{"compound": "orthorhombic MnWN2", "space_group": "Pbcm, orthorhombic", "method": "r2SCAN, by a search for non-collinear orders", "total magnetization from a noncollinear calculation [μB per formula unit]": 0.00}